First-principles data

PBEsol run on La2Ir2Ni (No. 12), neutral H interstitial (H_i), relative to the pure elements, supercell of 30 atoms finished: defect formation enthalpy ΔHf = -0.28 eV